the (01-12) Bi<sub>3</sub>Te<sub>4</sub> surface [R-3m] (terminated by Te over Te and Bi) was studied in r²SCAN+rVV10, where its surface energy σ equals 0.41 J/m2.

the (011) epsilon-tricopper antimonide surface (terminated by Sb over Cu) was studied in r2SCAN, where its surface energy σ equals 0.73 J/m2.

the (100) arsenopyrite-type FeSbS surface (terminated by Sb over Fe) was studied in r2SCAN, where its surface energy σ equals 1.08 J/m2.

the (100) Ba(NO<sub>3</sub>)Cl surface [Pnma] (terminated by O over a half layer of N, 2 O, Cl and Ba) was studied in r2SCAN, where its surface energy σ equals 0.38 J/m2.